Relaxed structures from a DFT study of these cases:
- an O vacancy with added S near the interface of amorphous SiO2 on amorphous InGaZnO4
- an O vacancy near the interface of amorphous SiO2 on amorphous InGaZnO4

They can include metastable forms and reference structures, such as a clean host or a free molecule. Learned potentials proposed many of the starting structures, and made any amorphous part.

A periodic cell (Ga20In20O149SSi35Zn20, charge +1, net moment 1 μB), relaxed in r2SCAN:
245
Lattice="11 0 0 0 11 0 0 0 26.3236" pbc="T T T"
Si 9.319 10.078 0.108
O 4.752 10.285 0.056
O 7.628 9.967 0.189
O 9.784 0.544 0.447
O 6.732 1.887 0.438
Zn 0.455 5.785 0.536
O 1.543 7.48 0.508
Zn 8.855 2.137 0.558
O 4.651 3.74 0.583
Ga 6.276 0.146 0.731
O 2.161 2.502 0.716
O 2.102 10.419 0.812
In 5.399 5.79 0.917
O 9.551 6.029 0.959
O 6.618 7.473 1.145
O 9.998 9.037 1.181
In 8.613 7.563 1.854
Ga 0.903 8.723 1.878
Zn 3 3.869 1.959
O 9.049 3.275 2.109
In 1.899 1.003 2.179
O 1.065 4.737 2.155
O 6.039 10.77 2.498
O 4.287 5.404 2.673
Zn 4.614 9.362 2.7
Ga 10.691 3.617 2.81
O 2.718 8.452 2.819
O 10.954 7.493 3.081
O 0.713 10.23 3.144
O 5.97 2.834 3.174
O 0.429 2.013 3.275
Zn 7.832 2.504 3.331
O 3.506 10.924 3.34
O 3.118 2.527 3.433
O 8.118 8.525 3.625
Zn 3.656 6.983 3.73
Ga 5.528 4.505 3.786
Zn 0.795 5.912 3.824
Zn 7.441 10.293 3.82
O 6.991 5.62 3.876
In 5.045 1.178 4.024
O 8.518 0.892 4.146
Ga 2.239 9.829 4.129
O 5.114 8.218 4.299
O 10.364 4.535 4.454
In 10.601 0.623 4.597
Zn 6.821 7.398 4.841
In 9.906 8.197 4.752
O 2.384 6.131 4.912
Ga 2.53 2.161 5.149
In 8.408 4.926 5.307
O 6.242 10.875 5.295
O 1.672 0.53 5.39
O 4.742 4.579 5.455
O 7.255 3.193 5.602
O 2.559 9.004 5.701
O 10.111 9.951 5.741
O 8.547 6.938 5.824
O 4.21 1.797 5.899
Zn 5.087 9.308 5.992
O 0.112 7.063 6.083
O 10.076 1.887 6.247
In 7.911 1.234 6.278
O 1.839 3.513 6.258
Zn 10.844 3.679 6.276
Ga 3.114 4.944 6.266
Ga 1.843 7.479 6.413
Ga 5.646 3.52 6.731
O 6.241 7.976 7.011
In 2.013 10.494 7.248
O 9.415 4.786 7.257
O 2.806 6.306 7.437
Ga 9.894 6.666 7.46
O 6.13 1.839 7.57
O 4.241 10.101 7.566
Ga 4.534 0.925 7.673
Zn 9.969 9.914 7.669
O 6.534 4.907 7.769
O 7.956 10.724 7.818
O 3.987 3.835 7.856
Ga 7.462 8.922 7.99
O 2.768 1.226 8.234
O 9.168 8.214 8.236
O 1.466 8.682 8.153
Zn 10.392 1.714 8.275
O 0.301 0.042 8.429
O 8.546 2.249 8.41
Ga 2.38 2.999 8.404
Zn 5.731 6.588 8.429
Ga 7.964 4.011 8.597
O 0.573 3.29 8.751
O 0.201 6.245 8.802
Ga 7.028 1.238 9.224
In 2.093 7.083 9.317
O 4.282 7.561 9.296
Ga 10.756 4.706 9.648
O 5.11 0.627 9.654
Zn 4.923 3.863 9.721
O 6.848 8.995 9.737
In 4.791 9.518 9.795
O 6.676 3.156 9.883
O 8.929 4.896 9.918
Zn 0.928 9.71 9.989
O 3.12 2.976 10.229
S 3.561 5.562 10.579
O 6.434 6.266 10.64
O 7.712 0.603 10.822
O 2.899 10.079 10.768
O 10.357 10.367 10.889
In 3.277 1.073 10.961
In 8.42 9.575 11.004
O 1.385 8.054 11.123
Ga 8.069 5.836 11.296
O 9.742 2.506 11.417
O 0.447 4.925 11.357
Zn 2.001 3.78 11.613
In 7.687 2.554 11.702
O 9.085 7.311 11.729
Ga 10.613 0.945 11.84
Ga 5.102 6.67 11.809
O 1.33 1.719 11.931
O 4.846 8.497 12.089
O 5.727 2.512 12.41
In 0.246 6.886 12.401
O 7.814 4.529 12.604
Zn 10.243 3.917 12.653
In 2.74 8.92 12.758
O 7.689 9.477 12.971
O 3.617 1.092 13.067
O 4.728 5.583 13.299
O 9.983 0.106 13.431
O 2.322 6.801 13.367
O 2.501 4.089 13.468
O 5.97 0.119 13.63
Si 5.117 1.505 13.568
Zn 8.634 7.888 13.637
Ga 5.83 9.209 13.591
O 10.274 5.562 13.714
O 10.535 8.423 13.727
O 1.434 10.256 13.743
Zn 7.959 0.23 13.848
Si 3.176 5.516 13.939
In 1.882 1.97 14.04
O 8.194 2.139 14.102
O 10.839 2.718 14.116
In 6.22 4.04 14.057
Si 10.904 9.938 14.155
O 6.636 7.635 14.329
O 4.118 9.198 14.527
O 5.143 2.442 14.855
Si 9.491 2.575 15.018
Si 9.803 5.495 15.259
O 8.686 6.695 15.449
O 3.377 5.583 15.538
O 9.125 4.064 15.575
O 6.464 5.242 15.63
Si 7.017 6.715 15.631
O 10.431 10.072 15.717
O 2.094 2.034 16.013
Si 4.073 9.688 16.096
O 0.087 5.719 16.181
O 9.776 1.578 16.252
O 5.428 10.558 16.271
O 7.937 10.792 16.432
O 2.766 10.54 16.475
Si 9.545 0.031 16.669
O 6.62 7.458 17.001
O 4.415 3.718 17.107
Si 3.593 5.085 17.066
O 4.191 8.468 17.132
Si 6.548 0.171 17.244
Si 2.481 1 17.164
O 6.336 1.765 17.416
O 2.106 4.928 17.712
Si 0.603 5.521 17.69
Si 5.252 7.506 17.881
O 3.81 1.39 18.025
Si 4.986 2.501 17.974
O 4.474 6.104 17.974
O 1.284 0.899 18.243
O 9.928 10.763 18.202
O 0.59 7.012 18.323
O 10.578 4.565 18.506
O 6.519 10.499 18.715
Si 10.928 0.708 19.074
O 10.087 2.075 19.287
O 5.756 8.062 19.325
O 5.381 3.058 19.45
O 2.629 8.124 19.626
Si 10.337 3.585 19.77
Si 1.188 7.394 19.759
Si 5.905 9.589 19.899
O 4.384 9.97 20.331
O 3.128 3.972 20.423
O 0.271 0.042 20.494
O 0.199 8.404 20.541
O 1.39 6.033 20.595
O 0.654 3.528 20.69
Si 4.708 3.832 20.683
O 9.101 4.117 20.698
O 5.248 5.353 20.872
Si 3.363 8.849 20.883
Si 1.797 4.563 21.094
O 6.768 9.751 21.247
Si 0.636 9.739 21.363
O 2.215 9.62 21.723
O 4.074 7.676 21.767
O 4.953 3.008 22.053
Si 5.026 6.406 22.079
Si 8.821 3.959 22.283
O 6.502 6.945 22.412
O 7.534 3.034 22.546
O 1.955 4.684 22.691
O 6.086 0.816 22.846
O 10.857 9.817 22.756
Si 6.773 10.352 22.771
O 8.92 8.03 22.855
Si 6.108 2.411 23.003
O 10.165 3.403 22.985
O 8.553 5.398 23.052
O 8.35 10.598 23.106
Si 7.865 6.879 23.23
O 4.394 5.572 23.351
Si 9.451 9.467 23.421
O 6.096 9.358 23.83
Si 2.943 5.048 23.898
O 5.778 2.836 24.537
Si 10.579 3.418 24.554
O 2.357 6.328 24.723
O 0.752 2.336 24.804
O 2.991 3.687 24.797
O 7.575 6.923 24.838
O 9.699 9.408 25.009
O 2.997 0.909 25.126
O 2.831 9.074 25.07
O 10.908 4.908 25.152
O 9.138 3.147 25.295
Si 2.257 2.359 25.42
In 8.705 5.243 25.605
In 6.173 8.447 25.628
Si 2.747 7.563 25.7
Si 3.152 10.461 25.891
Si 5.952 3.195 26.101
O 4.298 7.269 26.184
O 6.879 4.538 26.308

A periodic cell (Ga20In20O149SSi35Zn20, charge +2), relaxed in r2SCAN:
245
Lattice="11 0 0 0 11 0 0 0 26.3236" pbc="T T T"
O 6.894 4.537 -0.002
Si 9.337 10.068 0.12
O 4.758 10.275 0.054
O 7.645 9.966 0.215
O 6.755 1.881 0.447
O 9.826 0.52 0.496
Zn 8.896 2.11 0.468
Zn 0.459 5.778 0.536
O 1.553 7.468 0.514
O 4.674 3.721 0.603
Ga 6.278 0.138 0.738
O 2.153 2.492 0.722
O 2.114 10.394 0.819
In 5.396 5.788 0.914
O 9.553 6.012 0.956
O 6.599 7.481 1.14
O 10.015 9.009 1.178
In 8.596 7.554 1.812
Ga 0.905 8.701 1.878
O 9.118 3.23 2.044
Zn 3.012 3.852 1.953
In 1.892 0.979 2.166
O 1.088 4.73 2.168
O 6.001 10.775 2.506
O 4.276 5.398 2.68
Zn 4.579 9.364 2.694
Ga 10.724 3.595 2.801
O 2.703 8.435 2.851
O 10.973 7.47 3.09
Zn 7.838 2.432 3.151
O 5.999 2.804 3.228
O 0.695 10.216 3.152
O 0.496 2.02 3.352
O 3.467 10.919 3.363
O 3.156 2.525 3.454
O 8.118 8.525 3.586
Ga 5.525 4.485 3.769
O 6.99 5.607 3.791
Zn 0.813 5.9 3.831
Zn 3.644 6.968 3.756
Zn 7.415 10.282 3.807
O 8.478 0.897 4.111
In 5.003 1.177 4.056
Ga 2.213 9.815 4.157
O 5.104 8.218 4.3
O 10.349 4.53 4.43
In 10.556 0.582 4.567
Zn 6.82 7.398 4.73
In 9.903 8.17 4.732
O 2.365 6.126 4.984
Ga 2.445 2.113 5.112
In 8.385 4.912 5.217
O 6.223 10.877 5.301
O 1.604 0.483 5.442
O 4.775 4.577 5.445
O 7.228 3.243 5.747
O 2.605 9.009 5.728
O 9.983 9.937 5.71
O 8.519 6.922 5.781
O 4.08 1.674 5.946
Zn 5.057 9.347 5.995
O 0.145 7.124 6.128
O 10.039 1.84 6.205
O 1.756 3.497 6.216
Zn 10.765 3.633 6.235
Ga 3.131 4.916 6.246
In 7.858 1.218 6.263
Ga 1.899 7.498 6.508
Ga 5.604 3.529 6.797
O 6.116 7.98 7.043
O 9.356 4.784 7.207
In 2.019 10.463 7.293
O 3.184 6.433 7.415
Ga 9.892 6.643 7.441
O 6.067 1.825 7.602
Zn 9.839 9.884 7.629
Ga 4.473 0.938 7.744
O 3.842 3.806 7.702
O 4.213 10.095 7.662
O 7.87 10.645 7.825
O 6.364 4.889 7.956
Zn 5.134 6.641 8.046
Ga 7.382 8.823 8.067
Zn 10.37 1.611 8.213
Ga 2.255 3.015 8.228
O 1.624 8.582 8.21
O 8.536 2.186 8.313
O 9.119 8.145 8.252
O 0.262 10.92 8.387
O 2.718 1.246 8.453
Ga 8.028 3.989 8.502
O 0.458 3.229 8.667
O 0.329 6.115 8.665
Ga 7.029 1.241 9.212
In 2.151 6.926 9.411
Ga 10.74 4.668 9.61
O 5.061 0.661 9.725
Zn 5.568 4.457 9.829
O 8.925 4.996 9.809
O 4.25 7.373 9.836
O 6.77 8.927 9.811
O 6.866 3.111 9.899
In 4.727 9.522 9.872
Zn 0.914 9.639 9.979
O 2.762 3.304 10.219
S 3.439 4.85 10.356
O 7.716 0.562 10.789
In 3.239 1.179 10.839
O 6.379 6.036 10.772
O 2.834 10.134 10.794
O 10.339 10.32 10.874
In 8.382 9.552 11.044
O 1.388 8.009 11.09
O 0.319 4.977 11.337
Ga 8.11 5.829 11.281
O 9.762 2.514 11.358
Ga 5.005 6.864 11.606
O 9.019 7.357 11.74
Ga 10.567 0.923 11.775
In 7.718 2.458 11.752
O 1.311 1.665 11.869
Zn 1.59 3.655 11.889
O 4.851 8.649 12.105
O 5.729 2.591 12.345
In 0.232 6.92 12.412
O 7.939 4.496 12.58
Zn 10.026 3.981 12.671
In 2.725 9.013 12.771
O 3.607 1.175 12.958
O 7.69 9.537 13.036
O 4.627 5.735 13.082
O 2.274 6.897 13.35
O 9.97 0.151 13.406
Si 5.094 1.589 13.508
O 2.47 4.154 13.489
O 5.948 0.206 13.613
Ga 5.814 9.291 13.631
O 10.283 5.619 13.725
Zn 8.625 7.936 13.676
O 10.551 8.489 13.689
O 1.419 10.382 13.788
In 6.109 4.172 13.9
Si 3.14 5.593 13.87
Zn 7.931 0.247 13.986
In 1.828 1.75 14.05
O 8.222 2.153 14.079
O 10.851 2.743 14.052
Si 10.876 9.999 14.15
O 6.589 7.723 14.369
O 4.076 9.279 14.528
O 5.105 2.553 14.77
Si 9.519 2.606 14.992
Si 9.798 5.544 15.263
O 8.659 6.734 15.414
O 6.446 5.276 15.514
O 3.463 5.657 15.459
O 9.157 4.093 15.554
Si 6.989 6.751 15.615
O 10.395 10.098 15.705
O 2.076 2.018 15.996
Si 4.064 9.721 16.113
O 9.809 1.611 16.226
O 0.057 5.816 16.193
O 5.425 10.592 16.253
O 7.928 10.861 16.392
O 2.758 10.555 16.527
Si 9.541 0.078 16.666
Si 3.606 5.126 16.994
O 6.633 7.42 17.028
O 4.419 3.754 17.052
O 4.219 8.487 17.118
Si 6.536 0.212 17.235
Si 2.469 1.029 17.189
O 6.32 1.803 17.392
O 2.11 4.957 17.61
Si 0.615 5.562 17.679
Si 5.256 7.515 17.89
O 3.8 1.448 18.025
Si 4.98 2.557 17.953
O 4.458 6.124 17.954
O 9.911 10.803 18.195
O 1.27 0.94 18.263
O 0.632 7.036 18.343
O 10.602 4.589 18.488
O 6.527 10.521 18.694
Si 10.909 0.741 19.087
O 10.067 2.108 19.287
O 5.759 8.088 19.326
O 5.393 3.125 19.418
O 2.661 8.147 19.646
Si 10.342 3.62 19.758
Si 1.225 7.409 19.783
Si 5.919 9.616 19.894
O 4.404 10.008 20.333
O 3.134 3.963 20.416
O 0.242 0.056 20.498
O 1.429 6.045 20.612
O 0.229 8.415 20.561
O 0.66 3.544 20.672
Si 4.717 3.868 20.67
O 9.114 4.169 20.687
O 5.22 5.401 20.863
Si 3.382 8.892 20.898
Si 1.81 4.562 21.095
O 6.791 9.776 21.236
Si 0.645 9.765 21.369
O 2.229 9.678 21.717
O 4.09 7.729 21.8
O 4.99 3.044 22.035
Si 5.022 6.437 22.088
Si 8.842 3.988 22.271
O 6.508 6.952 22.421
O 7.564 3.052 22.539
O 1.966 4.656 22.696
O 6.103 0.839 22.833
O 10.874 9.832 22.767
Si 6.791 10.375 22.763
O 8.926 8.049 22.858
Si 6.135 2.434 22.99
O 10.197 3.435 22.957
O 8.568 5.415 23.065
O 8.366 10.62 23.108
Si 7.874 6.897 23.234
O 4.392 5.589 23.353
Si 9.463 9.485 23.422
O 6.114 9.383 23.826
Si 2.948 5.044 23.899
O 5.805 2.846 24.534
Si 10.598 3.428 24.526
O 2.347 6.321 24.72
O 0.76 2.338 24.796
O 3.004 3.69 24.814
O 7.585 6.937 24.845
O 9.705 9.421 25.012
O 2.999 0.904 25.138
O 2.832 9.067 25.067
O 9.141 3.146 25.239
O 10.917 4.906 25.156
Si 2.262 2.358 25.42
In 8.712 5.241 25.585
In 6.169 8.451 25.612
Si 2.747 7.553 25.693
Si 3.156 10.45 25.888
Si 5.973 3.192 26.101
O 4.298 7.259 26.175

A periodic cell (Ga20In20O149SSi35Zn20, charge +3, net moment 1 μB), relaxed in r2SCAN:
245
Lattice="11 0 0 0 11 0 0 0 26.3236" pbc="T T T"
Si 9.335 10.089 0.138
O 4.73 10.247 0.105
O 7.642 9.954 0.221
O 6.74 1.877 0.43
Zn 0.456 5.764 0.539
O 1.556 7.447 0.505
O 9.797 0.536 0.561
Zn 8.86 2.131 0.552
O 4.664 3.722 0.594
Ga 6.277 0.139 0.712
O 2.157 2.476 0.736
O 2.071 10.371 0.823
In 5.388 5.78 0.873
O 9.548 6.001 0.966
O 6.579 7.481 1.152
O 10.02 9.013 1.181
In 8.588 7.56 1.786
Ga 0.917 8.712 1.846
Zn 3.014 3.844 1.943
O 9.086 3.238 2.133
In 1.875 0.974 2.172
O 1.084 4.715 2.176
O 6.021 10.786 2.487
Zn 4.596 9.365 2.616
O 4.272 5.408 2.653
Ga 10.718 3.591 2.83
O 2.721 8.441 2.815
O 0.015 7.478 3.084
O 5.98 2.836 3.158
O 0.713 10.215 3.18
Zn 7.835 2.468 3.315
O 3.483 10.924 3.34
O 0.512 2.026 3.38
O 3.173 2.539 3.471
O 8.146 8.511 3.592
Ga 5.507 4.502 3.741
Zn 3.661 6.975 3.709
Zn 0.83 5.894 3.815
Zn 7.442 10.277 3.751
O 6.975 5.607 3.87
In 5.025 1.189 3.982
O 8.542 0.849 4.109
Ga 2.255 9.79 4.127
O 5.11 8.231 4.248
O 10.375 4.522 4.472
In 10.615 0.575 4.596
Zn 6.848 7.419 4.719
In 9.945 8.172 4.716
O 2.396 6.132 4.967
Ga 2.512 2.14 5.144
In 8.382 4.875 5.262
O 6.239 10.89 5.253
O 4.751 4.591 5.443
O 1.688 0.513 5.466
O 7.264 3.103 5.557
O 2.621 9.007 5.719
O 10.033 9.925 5.737
O 8.599 6.887 5.788
O 4.221 1.812 5.947
Zn 5.075 9.374 5.914
O 0.175 7.121 6.131
In 7.91 1.14 6.218
Zn 10.804 3.614 6.242
O 10.061 1.816 6.262
O 1.816 3.489 6.294
Ga 3.105 4.895 6.25
Ga 1.931 7.474 6.455
Ga 5.612 3.367 6.62
O 6.26 8.027 6.856
O 9.372 4.726 7.237
In 2.063 10.455 7.288
O 3.109 6.36 7.448
Ga 9.866 6.612 7.377
O 6.16 1.765 7.565
O 6.477 4.816 7.622
Zn 5.421 6.441 7.555
Zn 9.942 9.836 7.649
O 4.274 10.057 7.623
Ga 4.552 0.887 7.738
O 3.955 3.814 7.829
O 7.923 10.665 7.84
Ga 7.439 8.83 8.024
O 9.152 8.131 8.239
O 1.64 8.579 8.208
Zn 10.396 1.621 8.255
O 2.79 1.209 8.392
Ga 2.356 3.006 8.415
O 0.315 10.923 8.42
O 8.568 2.218 8.454
Ga 7.924 3.987 8.524
O 0.237 6.06 8.674
O 0.544 3.185 8.797
Ga 7.107 1.115 9.152
O 4.729 7.296 9.296
In 1.973 6.906 9.369
Zn 4.921 3.907 9.64
Ga 10.673 4.602 9.631
O 5.14 0.616 9.687
O 6.659 3.196 9.823
O 6.856 8.976 9.777
O 8.858 4.946 9.863
In 4.832 9.499 9.898
Zn 0.942 9.672 9.987
O 3.127 3.192 10.255
S 4.297 6.122 10.293
O 7.729 0.561 10.815
In 3.24 1.133 10.812
O 2.922 10.069 10.756
O 10.358 10.316 10.897
O 1.402 8.008 11.081
In 8.412 9.543 11.091
O 6.428 6.392 11.193
O 0.42 4.958 11.303
O 9.754 2.513 11.365
Ga 8.135 5.803 11.358
In 7.688 2.559 11.553
Zn 1.863 3.697 11.633
Ga 10.587 0.936 11.786
O 9.117 7.329 11.755
O 1.313 1.69 11.853
O 4.832 8.575 12.149
In 0.293 6.875 12.426
O 5.835 2.603 12.462
O 8.045 4.435 12.627
Ga 5.433 6.826 12.631
Zn 10.153 3.934 12.679
In 2.731 8.966 12.773
O 3.625 1.161 12.92
O 7.684 9.44 13.136
O 4.552 5.381 13.223
O 2.304 6.807 13.339
O 9.944 0.135 13.404
O 6.007 0.21 13.529
Si 5.09 1.559 13.495
O 2.308 4.074 13.474
Ga 5.782 9.384 13.626
Zn 8.768 7.931 13.661
O 10.64 8.485 13.712
O 1.44 10.386 13.726
O 10.333 5.599 13.753
Si 3.068 5.453 13.932
Zn 7.971 0.256 13.989
In 1.866 1.91 14.013
O 10.804 2.715 14.1
O 6.334 7.498 14.187
Si 10.916 10.018 14.15
O 8.161 2.176 14.286
In 6.535 3.735 14.252
O 4.091 9.288 14.537
O 5.072 2.376 14.855
Si 9.534 2.62 15.099
Si 9.78 5.569 15.264
O 8.56 6.734 15.276
O 3.288 5.604 15.52
Si 6.895 6.681 15.535
O 9.125 4.128 15.595
O 6.409 5.195 15.579
O 10.426 10.136 15.702
O 2.06 2.081 15.982
Si 4.053 9.763 16.12
O 5.461 10.569 16.236
O 9.841 1.635 16.326
O 10.966 5.889 16.261
O 7.955 10.878 16.405
O 2.749 10.619 16.46
Si 9.568 0.08 16.703
O 6.518 7.503 16.847
O 4.372 3.758 17.087
Si 3.528 5.114 17.05
O 4.137 8.541 17.149
Si 6.548 0.225 17.235
Si 2.45 1.073 17.161
O 6.308 1.817 17.377
O 2.041 4.969 17.693
Si 0.545 5.583 17.741
Si 5.208 7.55 17.843
O 4.434 6.149 17.92
O 3.789 1.438 18.014
Si 4.961 2.553 17.966
O 1.251 0.968 18.23
O 9.934 10.771 18.225
O 0.563 7.05 18.408
O 10.535 4.58 18.51
O 6.526 10.547 18.697
Si 10.924 0.739 19.104
O 5.804 8.09 19.249
O 10.052 2.086 19.313
O 5.386 3.111 19.426
O 2.641 8.114 19.678
Si 10.32 3.6 19.785
Si 1.19 7.409 19.839
Si 5.926 9.604 19.876
O 4.403 9.967 20.302
O 3.136 4.007 20.397
O 0.31 0.069 20.504
O 0.22 8.434 20.617
O 0.662 3.527 20.665
Si 4.713 3.87 20.675
O 9.105 4.151 20.724
O 1.375 6.039 20.66
O 5.255 5.389 20.874
Si 3.388 8.867 20.911
Si 1.801 4.554 21.101
O 6.784 9.745 21.228
Si 0.671 9.783 21.403
O 2.255 9.663 21.748
O 4.12 7.711 21.799
O 4.959 3.031 22.034
Si 5.046 6.419 22.103
Si 8.832 3.976 22.308
O 6.527 6.94 22.452
O 7.534 3.07 22.57
O 1.974 4.612 22.699
Si 6.786 10.367 22.75
O 6.096 0.83 22.794
O 10.884 9.879 22.789
O 8.95 8.057 22.885
Si 6.108 2.421 22.986
O 10.179 3.399 22.991
O 8.59 5.414 23.102
O 8.359 10.619 23.091
Si 7.899 6.901 23.258
O 4.397 5.566 23.357
Si 9.472 9.508 23.431
O 6.105 9.396 23.833
Si 2.95 5.021 23.898
O 5.758 2.81 24.53
Si 10.592 3.394 24.558
O 2.343 6.306 24.703
O 0.758 2.307 24.816
O 2.996 3.675 24.828
O 7.607 6.949 24.869
O 9.714 9.474 25.022
O 2.818 9.056 25.066
O 3 0.885 25.161
O 10.922 4.878 25.172
O 9.145 3.123 25.293
Si 2.261 2.341 25.431
In 8.719 5.225 25.587
In 6.17 8.443 25.605
Si 2.741 7.536 25.675
Si 3.135 10.429 25.901
Si 5.955 3.181 26.085
O 4.298 7.252 26.148
O 6.879 4.53 26.281

A periodic cell (Ga20In20O149SSi35Zn20, charge +4), relaxed in r2SCAN:
245
Lattice="11 0 0 0 11 0 0 0 26.3236" pbc="T T T"
Si 9.369 10.09 0.13
O 7.703 10.06 0.226
O 4.676 10.233 0.202
O 6.725 1.867 0.411
Zn 8.764 2.123 0.517
Zn 0.497 5.717 0.465
O 1.621 7.384 0.531
O 9.934 0.557 0.596
O 4.617 3.684 0.627
Ga 6.244 0.135 0.728
O 1.993 2.387 0.677
O 1.937 10.278 0.743
In 5.427 5.777 0.943
O 9.592 5.967 0.944
O 6.672 7.474 1.131
O 10.058 9.019 1.149
In 0.855 0.838 1.579
In 8.674 7.537 1.799
Ga 0.982 8.656 1.85
Zn 2.95 3.646 1.922
O 9.096 3.201 2.081
O 1.089 4.707 2.132
O 6.078 10.834 2.51
O 4.28 5.513 2.657
Zn 4.563 9.52 2.654
Ga 10.696 3.647 2.802
O 2.699 8.574 2.829
O 10.988 7.489 3.068
O 0.608 10.262 3.13
O 6.026 2.89 3.168
O 0.508 2.047 3.258
Zn 7.856 2.521 3.333
O 3.545 0.076 3.384
Zn 3.666 7.08 3.649
O 8.17 8.539 3.57
O 3.402 3.015 3.702
Zn 0.85 5.905 3.738
Ga 5.365 4.494 3.78
Zn 7.474 10.311 3.773
O 6.918 5.588 3.866
In 5.079 1.264 4.009
O 8.562 0.9 4.127
Ga 2.224 10.049 4.059
O 5.115 8.309 4.247
O 10.35 4.56 4.438
In 10.625 0.666 4.625
Zn 6.825 7.418 4.614
In 9.947 8.229 4.724
O 2.39 6.199 4.909
Ga 2.564 2.234 5.098
In 8.348 4.924 5.26
O 6.282 10.941 5.287
O 1.688 0.643 5.42
O 7.256 3.143 5.609
O 4.814 4.78 5.563
O 2.497 9.14 5.647
O 8.575 6.937 5.783
O 10.075 9.982 5.755
Zn 5.119 9.412 5.909
O 4.248 1.89 5.992
O 0.163 7.16 6.128
Zn 10.816 3.697 6.219
Ga 3.083 4.957 6.204
In 7.917 1.185 6.256
O 10.076 1.903 6.255
O 1.821 3.551 6.31
Ga 1.923 7.547 6.306
Ga 5.609 3.411 6.654
O 6.189 8.023 6.927
O 9.39 4.774 7.238
In 2.01 10.539 7.243
O 3.081 6.465 7.375
Ga 9.867 6.655 7.378
Zn 5.356 6.398 7.5
O 6.156 1.802 7.612
O 4.258 10.077 7.603
Ga 4.553 0.911 7.724
O 6.476 4.811 7.729
Zn 9.903 9.893 7.671
O 3.938 3.916 7.877
O 7.892 10.656 7.872
Ga 7.419 8.812 8.037
Zn 10.425 1.695 8.245
O 1.623 8.708 8.224
O 9.147 8.157 8.254
O 2.789 1.245 8.378
O 8.578 2.21 8.415
Ga 2.364 3.048 8.408
O 0.288 10.993 8.415
Ga 7.956 3.975 8.533
O 0.289 6.135 8.685
O 0.562 3.236 8.826
Ga 7.113 1.138 9.18
In 2.083 7.01 9.24
O 4.536 7.107 9.432
Zn 4.977 3.792 9.622
Ga 10.715 4.681 9.619
O 5.13 0.622 9.687
O 8.879 4.985 9.845
O 6.791 8.876 9.796
In 4.807 9.509 9.789
O 6.734 3.139 9.879
Zn 0.926 9.643 9.95
O 3.153 3.186 10.265
S 4.8 5.987 10.541
O 7.73 0.514 10.824
In 3.24 1.121 10.799
O 2.957 10.042 10.757
O 10.361 10.255 10.895
O 1.526 7.916 11.061
In 8.381 9.504 11.106
O 6.243 6.308 11.243
O 0.424 4.937 11.325
Ga 8.142 5.778 11.341
O 9.728 2.484 11.378
Zn 1.869 3.662 11.63
In 7.679 2.486 11.658
O 8.962 7.355 11.735
Ga 10.579 0.9 11.751
O 1.31 1.656 11.827
O 4.872 8.526 12.228
O 5.785 2.599 12.466
In 0.435 6.819 12.456
O 7.966 4.467 12.609
Zn 10.156 3.921 12.654
In 2.786 9.007 12.761
O 3.619 1.093 12.918
Ga 5.323 6.847 12.883
O 7.704 9.428 13.202
O 2.431 6.739 13.348
O 9.96 0.112 13.387
O 4.652 5.272 13.391
O 6.028 0.219 13.532
Si 5.068 1.536 13.501
O 2.34 4.017 13.476
O 10.675 8.449 13.635
O 10.309 5.609 13.716
Zn 8.795 7.891 13.671
Ga 5.822 9.404 13.681
O 1.454 10.363 13.726
Zn 7.993 0.242 14.047
In 1.85 1.841 14
Si 3.1 5.361 13.998
O 10.813 2.706 14.067
Si 10.922 9.981 14.118
O 8.157 2.19 14.232
In 6.433 3.762 14.266
O 6.385 7.471 14.282
O 4.117 9.263 14.561
O 5.03 2.351 14.863
Si 9.538 2.606 15.061
Si 9.826 5.546 15.259
O 8.627 6.729 15.327
O 9.168 4.109 15.583
O 3.271 5.551 15.579
Si 6.974 6.648 15.627
O 6.502 5.157 15.665
O 10.406 10.066 15.665
O 2.089 2.035 15.959
O 0.057 5.832 16.215
Si 4.074 9.727 16.151
O 5.477 10.545 16.244
O 9.85 1.585 16.257
O 7.96 10.854 16.393
O 2.761 10.57 16.484
Si 9.581 0.039 16.673
O 6.58 7.465 16.933
O 4.396 3.727 17.113
Si 3.541 5.077 17.112
Si 2.468 1.042 17.155
O 4.186 8.499 17.165
Si 6.563 0.195 17.253
O 6.324 1.786 17.4
Si 0.564 5.554 17.733
O 2.058 4.931 17.757
Si 5.242 7.513 17.892
O 3.803 1.401 18.014
Si 4.974 2.516 17.992
O 4.459 6.116 17.959
O 1.257 0.967 18.208
O 9.956 10.75 18.193
O 0.563 7.029 18.38
O 10.52 4.568 18.476
O 6.544 10.504 18.708
Si 10.931 0.733 19.077
O 10.048 2.074 19.272
O 5.813 8.06 19.304
O 5.376 3.072 19.457
O 2.635 8.085 19.665
Si 10.308 3.587 19.754
Si 1.173 7.4 19.818
Si 5.925 9.586 19.902
O 4.394 9.946 20.293
O 3.133 4.047 20.393
O 0.321 0.075 20.48
O 0.651 3.525 20.636
O 0.204 8.444 20.572
Si 4.702 3.86 20.689
O 9.076 4.124 20.679
O 1.331 6.042 20.666
O 5.295 5.361 20.893
Si 3.381 8.84 20.899
Si 1.779 4.558 21.09
O 6.758 9.743 21.268
Si 0.67 9.781 21.369
O 2.246 9.637 21.732
O 4.112 7.684 21.791
O 4.899 3.013 22.052
Si 5.048 6.402 22.108
Si 8.796 3.97 22.262
O 6.511 6.955 22.491
O 7.479 3.098 22.553
O 1.949 4.596 22.693
O 6.075 0.837 22.822
O 10.877 9.89 22.752
Si 6.775 10.381 22.78
O 10.131 3.36 22.942
O 8.943 8.076 22.9
Si 6.069 2.43 22.994
O 8.6 5.416 23.048
O 8.352 10.643 23.091
Si 7.913 6.893 23.248
O 4.384 5.538 23.348
Si 9.473 9.535 23.408
Si 2.945 4.978 23.887
O 6.114 9.43 23.899
O 5.724 2.825 24.539
Si 10.562 3.345 24.498
O 0.724 2.24 24.731
O 2.356 6.242 24.737
O 2.978 3.615 24.803
O 7.648 6.918 24.866
O 9.76 9.561 24.999
O 10.9 4.818 25.13
O 2.868 8.996 25.069
O 2.967 0.828 25.155
O 9.124 3.066 25.256
Si 2.221 2.289 25.373
In 8.709 5.184 25.591
In 6.204 8.393 25.61
Si 2.795 7.479 25.685
Si 3.109 10.38 25.911
Si 5.906 3.176 26.099
O 4.358 7.205 26.135
O 6.856 4.508 26.308
